{"compound": "tantalum aluminum carbide (Ta₂AlC)", "space_group": "P6₃/mmc", "system": "Pd substituting for Ta (Pd_{Ta})", "method": "r²SCAN", "Pd magnetic moment [μB]": 0, "relaxation volume [Å³]": 1.5, "closest Pd-Al contact [Å]": 2.47, "closest Pd-C contact [Å]": 2.60, "closest Pd-Ta contact [Å]": 3.09}
{"compound": "ruthenium silicide (RuSi)", "space_group": "Pm3̄m", "system": "migration of the Pd interstitial", "method": "r²SCAN", "magnetic moment of Pd in the lowest-energy state [μB]": 0, "relaxation volume in the lowest-energy state [Å³]": 28.4, "shortest Pd-Si distance in the lowest-energy state [Å]": 2.57, "shortest Pd-Ru distance in the lowest-energy state [Å]": 2.65}